Task: estimate the r²SCAN result for AuO6Yb3 in P-1.
Answer: heat of formation -2.7 eV atom⁻¹

Q: What does r²SCAN give for B6ReTb2 in Pbam?
A: The heat of formation is -0.7 eV atom⁻¹.